Task: estimate the DFT (r2SCAN) result for Ca2TiIr4Ge3 (space group P-4m2).
Answer: mean Ca Bader volume 13.0 Å3, mean Ti Bader volume 10.6 Å3, mean Ir Bader volume 24.2 Å3 and mean Ge Bader volume 15.8 Å3